With DFT-r2SCAN, we obtain for the (012) surface of Bi2TeO6 (P212121) (remark: perhaps lowered by a distortion) a specific surface energy of 0.51 J/m2.

With DFT-r2SCAN, we obtain for the (102) surface of CrO(PO4) (Pnma) (remark: may be polar) a specific surface energy of 0.68 J/m2.

With DFT-r2SCAN, we obtain for the (100) surface plane of C2LaN4Na (I422, no. 97) a specific surface energy of 0.68 J/m2.

With DFT-r2SCAN, we obtain for the (10-11) surface plane of AuC18Si17Ta36 (P-6m2, no. 187) a specific surface energy of 2.33 J/m2.

Calculations on the (114) surface plane of ordered Sn0.25Ge0.5Si0.25 (I-42d, no. 122) with DFT-r2SCAN (remark: may be polar) yield a specific surface energy of 1.05 J/m2.

Calculations on the (001) surface plane of Cu3F2K2MgNi (P4/nmm, no. 129) (spin-restricted) with DFT-r2SCAN yield a specific surface energy of 0.15 J/m2.

Calculations on the (0001) surface plane of Hf2Os10Sc5Ta3 (R-3m, no. 166) with DFT-r2SCAN yield a specific surface energy of 3.04 J/m2.

With r2SCAN+rVV10, we obtain for the (210) surface of Cs3AsS4 (Pnma) a specific surface energy of 0.31 J/m2.